crystal; space group; system; theory; ionization potential (IP) [eV]
Sc2Te3; Fddd; (100) surface, 6.1 Å film; HSEsol; 5.1
ScPS4; -; sheet; HSEsol; 7.2
(001)-oriented BaH₄O₂Br₂ surface; No. 15; t_film = 7.6 Å; r2SCAN; 6.8
AsP; P2/m; sheet, 2 layers; r2SCAN+D3(BJ); 5.6